DFT results

Within HSE06 on r²SCAN geometries, an H atom (of a hydroxyl; nearest O at 0.995 and 1.67 Å; its O has Zn at 2.10 Å (which has 4 O), In at 2.19 Å (6 O), In at 2.19 Å (5 O)) at interstitial H (charge -1; as a hydroxyl; nearest metals In at 2.6 Å, Zn at 2.7 Å, In at 2.7 Å, In at 2.7 Å and In at 2.8 Å) in amorphous In-Ga-Zn-O (In:Ga:Zn = 2:1:2) (remark: such values missed their lab check, which had only other elements; a learned potential made the glass; it may ionize in a larger cell; metals trap two of the electrons, and in HSE06 such forms are almost never as stable as charge +1; includes a lasting rearrangement of the glass) is found to have a NQCC C_Q for ²H of 0.201 MHz and an EFG asymmetry parameter η of 0.07.
Within LAK on r²SCAN geometries, an H atom (of a hydroxyl; nearest O at 0.973 and 2.37 Å; its O has Zn at 2.05 Å (which has 5 O), Zn at 2.08 Å (5 O), In at 2.34 Å (5 O)) at interstitial H (charge +1; as a hydroxyl; nearest metals Zn at 2.5 Å, Zn at 2.6 Å, In at 2.7 Å, Zn at 2.9 Å and Zn at 3.0 Å) in non-crystalline InGaZnO4 formed by cooling at 3 kelvin per picosecond (remark: such values missed their lab check, which had only other elements; a learned potential made the glass) is found to have a NQCC C_Q for ²H of 0.282 MHz and an EFG asymmetry parameter η of 0.04.